Simulation summary

[MACE-MPA-0 (machine-learned potential)] tantalum tungsten nitride (TaW7N8) (Pm), neutral tungsten vacancy defect (site 1 of 7), supercell size: 32 atoms, reference: pure elements: formation energy = -0.46 eV
[SevenNet-0 (machine-learned potential)] NbWS3Se (P3m1), neutral W interstitial, under +2% of biaxial strain in the (0001) plane, 24-atom cell, from the pure elements (remark: doubtful: it includes the strain energy of another functional's geometry): formation energy = -0.03 eV
[DFT-PBEsol] ferroelectric LiNbO3 (R3c), neutral Li vacancy, 40-atom cell, from the pure elements (remark: doubtful: it includes the strain energy of another functional's geometry): formation energy = 5.14 eV
[DFT-r2SCAN] Al4AsSb2P (Pm), neutral P vacancy, 32-atom cell, from the pure elements: formation energy = 4.11 eV